DFT results

Nb<sub>3</sub>TaSe<sub>8</sub> (space group P2/m), neutral vacancy on the Se sublattice (VSe) (site 4 of 4), supercell of 24 atoms by DFT-PBEsol => density of electronic states g(E) within roughly 0.4 eV on either side of the Fermi level 0.639 states/eV per atom
Nb<sub>2</sub>TaHfN<sub>4</sub> (space group Pmm2), neutral antisite Nb on the Hf sublattice (NbHf), supercell of 32 atoms by vdW-DF-C09 => density of electronic states g(E) within roughly 0.4 eV on either side of the Fermi level 0.268 states/eV per atom
LiHg3 (space group P63/mmc), Mg substituting for Li, under +1.2% of biaxial strain in the (0001) plane, 25% Mg by DFT (LDA) (remark: doubtful) => density of electronic states g(E) within roughly 0.4 eV on either side of the Fermi level 0.247 states/eV per atom
Ti3WSi8 (space group C2), neutral Ti vacancy (site 2 of 2), 36-atom cell by r2SCAN+D3(BJ) => density of electronic states g(E) within roughly 0.4 eV on either side of the Fermi level 0.315 states/eV per atom